Calculated properties

According to HSE06-D3(BJ)//r²SCAN+rVV10 with a ωB97M-V cluster correction, the etch step (*Si)(*SiH)2Si• + SF4(g) → (*Si)(*SiH)2SiF + SF3(g) (the dangling bond taking F from SF4) on H/Si(110) at a coverage of one H on every top-layer Si atom (computational cell spanning 1.25 nm² in the surface plane) (remark: r2SCAN+rVV10 missed its lab check on barriers; semilocal DFT tends to lower or remove radicals' barriers) has an activation energy from the adsorbed state of 0.42 eV, a transition-state energy relative to the separated reactants of 0.23 eV and an overall activation energy (maximum energy rise from any state to any later state, desorption included) of 0.42 eV.